DFT results

Crystal & Space group & System & Theory & Surface energy [J/m²] \\
\hline
V$_{3}$O$_{6}$(AsO$_{4}$) & No. 115 & (001) slab, terminated by 5 O, with V beneath & r2SCAN+rVV10 & 0.20 \\
YNb$_{6}$Sn$_{6}$ (0001) & No. 191 & terminated by half a plane of Sn, with Sn beneath & DFT (r2SCAN) & 1.46 \\
DyAuAl (100) & No. 62 & Dy-terminated, with Al beneath & DFT (r2SCAN) & 1.45 \\
ordered InSb$_{0.25}$As$_{0.75}$ (100) & No. 215 & terminated by half a plane of SbAs, with 2 In beneath & r2SCAN+rVV10 & 0.78 \\
Ho$_{2}$In (0001) & No. 194 & terminated by half a plane of Ho, with HoIn beneath & DFT (r2SCAN) & 1.23 \\
La2SiO5 & P21/c & (10-1) surface, ending in O over 2 O and La & DFT (r2SCAN) & 0.70 \\
L12 LaPd$_{3}$ (100) & No. 221 & terminated by half a plane of Pd, with LaPd beneath & DFT (r2SCAN) & 1.54 \\
Rh$_{3}$Se$_{8}$ (02$\bar{2}$1) & No. 148 & terminated by 3 Se, with Se beneath & DFT (r2SCAN) & 0.73 \\
Sr3Al2Ge2 & Immm & (011) surface, ending in half a plane of Sr over Sr and Ge & DFT (r2SCAN) & 0.89 \\
KAuF6 & R-3m & (11-20) surface, ending in 2 F over KAuF2 & DFT (r2SCAN) & 0.11 \\
CeMg2Ni9 & R-3m & (0001) surface, ending in half a plane of Ni over Mg & DFT (r2SCAN) & 1.90 \\
calcite-type vanadium(III) borate (10$\bar{1}$4) & No. 167 & O-terminated, with VBO beneath & r2SCAN+U & 1.04 \\
SrMgSbF (101) & No. 129 & Sb-terminated, with MgF beneath & DFT (r2SCAN) & 0.66 \\
Cu$_{2}$TiS$_{3}$ (100) & No. 12 & Cu-terminated, with S beneath & DFT (r2SCAN) & 0.44 \\
β-gallium monosulfide (0001) & No. 194 & S-terminated, with Ga beneath & r2SCAN+rVV10 & 0.12 \\
BaRhIn$_{3}$ (110) & No. 65 & terminated by half a plane of In, with In and Ba beneath & DFT (r2SCAN) & 0.78 \\